Computed values

the La-Y-Ni-Al compound LaYNi2Al4 (Amm2, no. 38) was studied in r2SCAN meta-GGA, where its shear modulus of elasticity equals 51.9 GPa, its Young's modulus of elasticity equals 130 GPa, its Poisson's ratio equals 0.25, its theoretical density equals 4.99 g/cm3, its hydrostatic bulk modulus equals 85.5 GPa and its universal anisotropy index (5G_V/GR + KV/KR − 6) equals 0.52.